Computed values

HfTe2 (P63/mmc) by HSE06+D3(BJ) → density of states N(E) averaged over approximately E_F ± 0.2 eV 0.142 states/eV per atom